Simulation summary

[LAK + Boltzmann transport with a constant mean free path] Ru3Al2B2 in Cmmm, r²SCAN meta-GGA geometry, axes labelled b, a, c from longest to shortest (remark: the same calculation in r2SCAN missed its lab check): ordinary weak-field Hall coefficient at 295 K (negative if electron-like) (field along a) = 0.380 ×10⁻¹⁰ m³/C, ordinary weak-field Hall coefficient at 295 K (negative if electron-like) (field along b) = 1.28 ×10⁻¹⁰ m³/C, ordinary weak-field Hall coefficient at 295 K (negative if electron-like) (field along c) = -0.869 ×10⁻¹⁰ m³/C, ordinary weak-field Hall coefficient at 295 K (negative if electron-like) (averaged over directions) = 0.262 ×10⁻¹⁰ m³/C
[PBEsol + Boltzmann transport with a constant relaxation time] FeB-type TiSi in Pnma, r²SCAN geometry, b < c < a setting (remark: the same calculation in r2SCAN missed its lab check on Hall coefficients for a constant mean free path; a component's sign depends on the scattering that is assumed): ordinary weak-field Hall coefficient at 295 K (negative if electron-like) (field along a) = -10.9 ×10⁻¹⁰ m³/C, ordinary weak-field Hall coefficient at 295 K (negative if electron-like) (field along b) = -22.9 ×10⁻¹⁰ m³/C, ordinary weak-field Hall coefficient at 295 K (negative if electron-like) (field along c) = -3.80 ×10⁻¹⁰ m³/C, ordinary weak-field Hall coefficient at 295 K (negative if electron-like) (averaged over directions) = -12.5 ×10⁻¹⁰ m³/C
[r2SCAN + Boltzmann transport with a constant relaxation time] YRhSn in P-62m, r2SCAN structure (remark: this method missed its lab check on Hall coefficients for a constant mean free path; a component's sign depends on the scattering that is assumed; so anisotropic that a polycrystal's value can lie far from the mean): ordinary weak-field Hall coefficient at 295 K (negative if electron-like) (field along a) = 1.26 ×10⁻¹⁰ m³/C, ordinary weak-field Hall coefficient at 295 K (negative if electron-like) (field along c) = 13.0 ×10⁻¹⁰ m³/C, ordinary weak-field Hall coefficient at 295 K (negative if electron-like) (averaged over directions) = 5.18 ×10⁻¹⁰ m³/C
[LAK + Boltzmann transport with a constant mean free path] TiReSi in P-62m, at the r2SCAN equilibrium geometry (remark: the same calculation in r2SCAN missed its lab check; so anisotropic that a polycrystal's value can lie far from the mean): ordinary weak-field Hall coefficient at 295 K (negative if electron-like) (field along a) = 13.4 ×10⁻¹⁰ m³/C, ordinary weak-field Hall coefficient at 295 K (negative if electron-like) (field along c) = 21.8 ×10⁻¹⁰ m³/C, ordinary weak-field Hall coefficient at 295 K (negative if electron-like) (averaged over directions) = 16.2 ×10⁻¹⁰ m³/C
[r2SCAN with spin–orbit coupling + Boltzmann transport with a constant relaxation time] WC-type MoP, at the r2SCAN equilibrium geometry (remark: the same calculation in r2SCAN missed its lab check on Hall coefficients for a constant mean free path; the mean Hall coefficient's sign depends on the scattering that is assumed): ordinary weak-field Hall coefficient at 295 K (negative if electron-like) (field along a) = 0.994 ×10⁻¹⁰ m³/C, ordinary weak-field Hall coefficient at 295 K (negative if electron-like) (field along c) = -3.17 ×10⁻¹⁰ m³/C, ordinary weak-field Hall coefficient at 295 K (negative if electron-like) (averaged over directions) = -0.394 ×10⁻¹⁰ m³/C
[r2SCAN with spin–orbit coupling + Boltzmann transport with a constant relaxation time] ScNiSn in P-62m, at the r2SCAN equilibrium geometry (remark: the same calculation in r2SCAN missed its lab check on Hall coefficients for a constant mean free path; so anisotropic that a polycrystal's value can lie far from the mean): ordinary weak-field Hall coefficient at 295 K (negative if electron-like) (field along a) = 1.84 ×10⁻¹⁰ m³/C, ordinary weak-field Hall coefficient at 295 K (negative if electron-like) (field along c) = 10.4 ×10⁻¹⁰ m³/C, ordinary weak-field Hall coefficient at 295 K (negative if electron-like) (averaged over directions) = 4.68 ×10⁻¹⁰ m³/C
[PBEsol + Boltzmann transport with a constant mean free path] Pt5P2 in C2/c, r²SCAN geometry, b < c < a setting (remark: the same calculation in r2SCAN missed its lab check; a component's sign depends on the scattering that is assumed): ordinary weak-field Hall coefficient at 295 K (negative if electron-like) (averaged over directions) = 0.593 ×10⁻¹⁰ m³/C
[HSE06 + Boltzmann transport with a constant mean free path] CaNiGe in P4/nmm, at the r2SCAN equilibrium geometry (remark: the same calculation in r2SCAN missed its lab check; so anisotropic that a polycrystal's value can lie far from the mean): ordinary weak-field Hall coefficient at 295 K (negative if electron-like) (field along a) = 0.609 ×10⁻¹⁰ m³/C, ordinary weak-field Hall coefficient at 295 K (negative if electron-like) (field along c) = 1.46 ×10⁻¹⁰ m³/C, ordinary weak-field Hall coefficient at 295 K (negative if electron-like) (averaged over directions) = 0.892 ×10⁻¹⁰ m³/C
[r2SCAN + Boltzmann transport with electron-phonon scattering] hexagonal TiB2 (remark: this method missed its lab check on Hall coefficients for a constant mean free path): ordinary weak-field Hall coefficient at 295 K (negative if electron-like) (field along a) = -30.6 ×10⁻¹⁰ m³/C, ordinary weak-field Hall coefficient at 295 K (negative if electron-like) (field along c) = -20.0 ×10⁻¹⁰ m³/C, ordinary weak-field Hall coefficient at 295 K (negative if electron-like) (averaged over directions) = -27.0 ×10⁻¹⁰ m³/C, phonon-limited Hall mobility at 295 K (from the means over directions) = 410 cm²/(V s)
[r2SCAN + Boltzmann transport with a constant relaxation time] LaAuBi2 in P4/nmm, at the r2SCAN equilibrium geometry (remark: this method missed its lab check on Hall coefficients for a constant mean free path; without dispersion, so weakly bound layers or chains may lie too far apart; may not be converged; so anisotropic that a polycrystal's value can lie far from the mean): ordinary weak-field Hall coefficient at 295 K (negative if electron-like) (field along a) = -7.78 ×10⁻¹⁰ m³/C, ordinary weak-field Hall coefficient at 295 K (negative if electron-like) (field along c) = -1.33 ×10⁻¹⁰ m³/C, ordinary weak-field Hall coefficient at 295 K (negative if electron-like) (averaged over directions) = -5.63 ×10⁻¹⁰ m³/C
[r2SCAN with spin–orbit coupling + Boltzmann transport with a constant relaxation time] MgHg2 in I4/mmm, at the r2SCAN equilibrium geometry (remark: the same calculation in r2SCAN missed its lab check on Hall coefficients for a constant mean free path; a component's sign depends on the scattering that is assumed): ordinary weak-field Hall coefficient at 295 K (negative if electron-like) (field along a) = -1.72 ×10⁻¹⁰ m³/C, ordinary weak-field Hall coefficient at 295 K (negative if electron-like) (field along c) = -2.85 ×10⁻¹⁰ m³/C, ordinary weak-field Hall coefficient at 295 K (negative if electron-like) (averaged over directions) = -2.10 ×10⁻¹⁰ m³/C
[HSE06 + Boltzmann transport with a constant mean free path] γ-TiCu in P4/nmm, r2SCAN structure (remark: the same calculation in r2SCAN missed its lab check; a component's sign depends on the scattering that is assumed): ordinary weak-field Hall coefficient at 295 K (negative if electron-like) (field along a) = 0.251 ×10⁻¹⁰ m³/C, ordinary weak-field Hall coefficient at 295 K (negative if electron-like) (field along c) = 0.500 ×10⁻¹⁰ m³/C, ordinary weak-field Hall coefficient at 295 K (negative if electron-like) (averaged over directions) = 0.334 ×10⁻¹⁰ m³/C
[HSE06 + Boltzmann transport with a constant mean free path] 6R-CaGe2, at the r2SCAN equilibrium geometry (remark: the same calculation in r2SCAN missed its lab check; the mean Hall coefficient's sign depends on the scattering that is assumed): ordinary weak-field Hall coefficient at 295 K (negative if electron-like) (field along a) = -63.2 ×10⁻¹⁰ m³/C, ordinary weak-field Hall coefficient at 295 K (negative if electron-like) (field along c) = -79.9 ×10⁻¹⁰ m³/C, ordinary weak-field Hall coefficient at 295 K (negative if electron-like) (averaged over directions) = -68.8 ×10⁻¹⁰ m³/C
[LAK + Boltzmann transport with a constant relaxation time] InNbS2 in P-6m2, at the r2SCAN equilibrium geometry (remark: the same calculation in r2SCAN missed its lab check on Hall coefficients for a constant mean free path): ordinary weak-field Hall coefficient at 295 K (negative if electron-like) (field along a) = 0.806 ×10⁻¹⁰ m³/C, ordinary weak-field Hall coefficient at 295 K (negative if electron-like) (field along c) = 0.081 ×10⁻¹⁰ m³/C, ordinary weak-field Hall coefficient at 295 K (negative if electron-like) (averaged over directions) = 0.565 ×10⁻¹⁰ m³/C
[r2SCAN + Boltzmann transport with a constant relaxation time] SrPd2Bi2 in P4/nmm, at the r2SCAN equilibrium geometry (remark: this method missed its lab check on Hall coefficients for a constant mean free path; without dispersion, so weakly bound layers or chains may lie too far apart; a component's sign depends on the scattering that is assumed; so anisotropic that a polycrystal's value can lie far from the mean): ordinary weak-field Hall coefficient at 295 K (negative if electron-like) (field along a) = 5.59 ×10⁻¹⁰ m³/C, ordinary weak-field Hall coefficient at 295 K (negative if electron-like) (field along c) = -1.03 ×10⁻¹⁰ m³/C, ordinary weak-field Hall coefficient at 295 K (negative if electron-like) (averaged over directions) = 3.39 ×10⁻¹⁰ m³/C
[PBEsol + Boltzmann transport with a constant relaxation time] CaCuIn2 in Cmcm, DFT-r2SCAN optimised structure, a_0 < c_0 < b_0 (remark: the same calculation in r2SCAN missed its lab check on Hall coefficients for a constant mean free path): ordinary weak-field Hall coefficient at 295 K (negative if electron-like) (field along a) = -1.72 ×10⁻¹⁰ m³/C, ordinary weak-field Hall coefficient at 295 K (negative if electron-like) (field along b) = 4.73 ×10⁻¹⁰ m³/C, ordinary weak-field Hall coefficient at 295 K (negative if electron-like) (field along c) = 4.31 ×10⁻¹⁰ m³/C, ordinary weak-field Hall coefficient at 295 K (negative if electron-like) (averaged over directions) = 2.44 ×10⁻¹⁰ m³/C
[PBEsol + Boltzmann transport with a constant relaxation time] V3Ga2N in P4132, at the r2SCAN equilibrium geometry (remark: the same calculation in r2SCAN missed its lab check on Hall coefficients for a constant mean free path; a lower, magnetic state may exist; the mean Hall coefficient's sign depends on the scattering that is assumed): ordinary weak-field Hall coefficient at 295 K (negative if electron-like) = -9.15 ×10⁻¹⁰ m³/C
[r2SCAN + Boltzmann transport with a constant relaxation time] YRh2 in Fd-3m, at the r2SCAN equilibrium geometry (remark: this method missed its lab check on Hall coefficients for a constant mean free path): ordinary weak-field Hall coefficient at 295 K (negative if electron-like) = 0.979 ×10⁻¹⁰ m³/C
[HSE06 + Boltzmann transport with a constant relaxation time] Pt2Mo-type VNi2 in Immm, r2SCAN-relaxed structure, a < b < c (remark: the same calculation in r2SCAN missed its lab check on Hall coefficients for a constant mean free path; a component's sign depends on the scattering that is assumed; so anisotropic that a polycrystal's value can lie far from the mean): ordinary weak-field Hall coefficient at 295 K (negative if electron-like) (field along a) = 0.919 ×10⁻¹⁰ m³/C, ordinary weak-field Hall coefficient at 295 K (negative if electron-like) (field along b) = -0.624 ×10⁻¹⁰ m³/C, ordinary weak-field Hall coefficient at 295 K (negative if electron-like) (field along c) = 0.614 ×10⁻¹⁰ m³/C, ordinary weak-field Hall coefficient at 295 K (negative if electron-like) (averaged over directions) = 0.303 ×10⁻¹⁰ m³/C
[HSE06 + Boltzmann transport with a constant relaxation time] YCu2Ge2 in I4/mmm, at the r2SCAN equilibrium geometry (remark: the same calculation in r2SCAN missed its lab check on Hall coefficients for a constant mean free path): ordinary weak-field Hall coefficient at 295 K (negative if electron-like) (field along a) = 0.870 ×10⁻¹⁰ m³/C, ordinary weak-field Hall coefficient at 295 K (negative if electron-like) (field along c) = -0.242 ×10⁻¹⁰ m³/C, ordinary weak-field Hall coefficient at 295 K (negative if electron-like) (averaged over directions) = 0.499 ×10⁻¹⁰ m³/C
[HSE06 + Boltzmann transport with a constant mean free path] L21 Pd2ScAl, at the r2SCAN equilibrium geometry (remark: the same calculation in r2SCAN missed its lab check; the lattice has imaginary phonons at 295 K in one or more functionals): ordinary weak-field Hall coefficient at 295 K (negative if electron-like) = 1.21 ×10⁻¹⁰ m³/C
[LAK + Boltzmann transport with a constant relaxation time] TaNi2Te2 in Pnma, r2SCAN cell and atomic positions, with c > a > b (remark: the same calculation in r2SCAN missed its lab check on Hall coefficients for a constant mean free path; without dispersion, so weakly bound layers or chains may lie too far apart; the mean Hall coefficient's sign depends on the scattering that is assumed; so anisotropic that a polycrystal's value can lie far from the mean; numerically unsure, as it hardly conducts in one direction): ordinary weak-field Hall coefficient at 295 K (negative if electron-like) (field along a) = 1.32 ×10⁻¹⁰ m³/C, ordinary weak-field Hall coefficient at 295 K (negative if electron-like) (field along b) = -5.21 ×10⁻¹⁰ m³/C, ordinary weak-field Hall coefficient at 295 K (negative if electron-like) (field along c) = 6.97 ×10⁻¹⁰ m³/C, ordinary weak-field Hall coefficient at 295 K (negative if electron-like) (averaged over directions) = 1.03 ×10⁻¹⁰ m³/C
[LAK + Boltzmann transport with a constant mean free path] La6Ge3I5 in C2/m, r²SCAN geometry, b < c < a setting (remark: the same calculation in r2SCAN missed its lab check; without dispersion, so weakly bound layers or chains may lie too far apart; so anisotropic that a polycrystal's value can lie far from the mean): ordinary weak-field Hall coefficient at 295 K (negative if electron-like) (averaged over directions) = -25.7 ×10⁻¹⁰ m³/C
[LAK + Boltzmann transport with a constant mean free path] YRhIn in P-62m, at the r2SCAN equilibrium geometry (remark: the same calculation in r2SCAN missed its lab check; so anisotropic that a polycrystal's value can lie far from the mean): ordinary weak-field Hall coefficient at 295 K (negative if electron-like) (field along a) = -1.71 ×10⁻¹⁰ m³/C, ordinary weak-field Hall coefficient at 295 K (negative if electron-like) (field along c) = -1.34 ×10⁻¹⁰ m³/C, ordinary weak-field Hall coefficient at 295 K (negative if electron-like) (averaged over directions) = -1.58 ×10⁻¹⁰ m³/C
[r2SCAN with spin–orbit coupling + Boltzmann transport with a constant relaxation time] thiospinel CuZr2S4, at the r2SCAN equilibrium geometry (remark: the same calculation in r2SCAN missed its lab check on Hall coefficients for a constant mean free path): ordinary weak-field Hall coefficient at 295 K (negative if electron-like) = -6.47 ×10⁻¹⁰ m³/C
[r2SCAN with spin–orbit coupling + Boltzmann transport with a constant relaxation time] Cu2SnTe3 in Imm2, DFT-r2SCAN optimised structure, a_0 < c_0 < b_0 (remark: the same calculation in r2SCAN missed its lab check on Hall coefficients for a constant mean free path; without dispersion, so weakly bound layers or chains may lie too far apart; its Fermi surface is small, so slight doping could change this greatly; it has a gap, or nearly one, in some functional, so may be no metal; a component's sign depends on the scattering that is assumed; so anisotropic that a polycrystal's value can lie far from the mean): ordinary weak-field Hall coefficient at 295 K (negative if electron-like) (field along a) = -167 ×10⁻¹⁰ m³/C, ordinary weak-field Hall coefficient at 295 K (negative if electron-like) (field along b) = -134 ×10⁻¹⁰ m³/C, ordinary weak-field Hall coefficient at 295 K (negative if electron-like) (field along c) = -227 ×10⁻¹⁰ m³/C, ordinary weak-field Hall coefficient at 295 K (negative if electron-like) (averaged over directions) = -176 ×10⁻¹⁰ m³/C
[r2SCAN + Boltzmann transport with a constant mean free path] EuGe2-type SrGe2, at the r2SCAN equilibrium geometry (remark: this method missed its lab check; the mean Hall coefficient's sign depends on the scattering that is assumed; the bands' parts of the mean Hall coefficient nearly cancel, so unequal scattering could change even its sign; so anisotropic that a polycrystal's value can lie far from the mean): ordinary weak-field Hall coefficient at 295 K (negative if electron-like) (field along a) = -6.82 ×10⁻¹⁰ m³/C, ordinary weak-field Hall coefficient at 295 K (negative if electron-like) (field along c) = -19.8 ×10⁻¹⁰ m³/C, ordinary weak-field Hall coefficient at 295 K (negative if electron-like) (averaged over directions) = -11.2 ×10⁻¹⁰ m³/C
[r2SCAN with spin–orbit coupling + Boltzmann transport with a constant mean free path] LuAuIn in P-62m, at the r2SCAN equilibrium geometry (remark: the same calculation in r2SCAN missed its lab check; so anisotropic that a polycrystal's value can lie far from the mean): ordinary weak-field Hall coefficient at 295 K (negative if electron-like) (field along a) = 2.67 ×10⁻¹⁰ m³/C, ordinary weak-field Hall coefficient at 295 K (negative if electron-like) (field along c) = 58.1 ×10⁻¹⁰ m³/C, ordinary weak-field Hall coefficient at 295 K (negative if electron-like) (averaged over directions) = 21.1 ×10⁻¹⁰ m³/C
[r2SCAN + Boltzmann transport with a constant relaxation time] LaZn5 in P6/mmm, at the r2SCAN equilibrium geometry (remark: this method missed its lab check on Hall coefficients for a constant mean free path): ordinary weak-field Hall coefficient at 295 K (negative if electron-like) (field along a) = 3.81 ×10⁻¹⁰ m³/C, ordinary weak-field Hall coefficient at 295 K (negative if electron-like) (field along c) = 8.63 ×10⁻¹⁰ m³/C, ordinary weak-field Hall coefficient at 295 K (negative if electron-like) (averaged over directions) = 5.41 ×10⁻¹⁰ m³/C
[r2SCAN + Boltzmann transport with a constant mean free path] Pt2CuAl in P4/mmm, at the r2SCAN equilibrium geometry (remark: this method missed its lab check): ordinary weak-field Hall coefficient at 295 K (negative if electron-like) (field along a) = 3.45 ×10⁻¹⁰ m³/C, ordinary weak-field Hall coefficient at 295 K (negative if electron-like) (field along c) = 9.46 ×10⁻¹⁰ m³/C, ordinary weak-field Hall coefficient at 295 K (negative if electron-like) (averaged over directions) = 5.46 ×10⁻¹⁰ m³/C
[HSE06 + Boltzmann transport with a constant relaxation time] RhBi2 in P21/c, r2SCAN structure, axes b < a < c (remark: the same calculation in r2SCAN missed its lab check on Hall coefficients for a constant mean free path; so anisotropic that a polycrystal's value can lie far from the mean): ordinary weak-field Hall coefficient at 295 K (negative if electron-like) (averaged over directions) = 2.06 ×10⁻¹⁰ m³/C
[HSE06 + Boltzmann transport with a constant mean free path] PtIn in C2/m, r²SCAN geometry, b < c < a setting (remark: the same calculation in r2SCAN missed its lab check; so anisotropic that a polycrystal's value can lie far from the mean): ordinary weak-field Hall coefficient at 295 K (negative if electron-like) (averaged over directions) = -0.191 ×10⁻¹⁰ m³/C